Simulation summary

vdW-DF-cx predicts that antimony at the titanium position (Sb_Ti) in FeB-type titanium monosilicide (1 in 16) has an electronic density of states near the Fermi level (within about 0.4 eV) of 0.496 states/eV per atom.